At the DFT (PBEsol) level, monoclinic CoPtAl5 in Cm shows a mean distance from the Pt site to its 12 nearest neighbours of 2.760 Å.
At the DFT (PBE) level, monoclinic CoPd2Pt in Cm shows a mean distance from the Pt site to its 12 nearest neighbours of 2.734 Å.
According to DFT (PBEsol), RhPtAl2 in C2/m has a mean distance from the Pt site to its 12 nearest neighbours of 2.740 Å.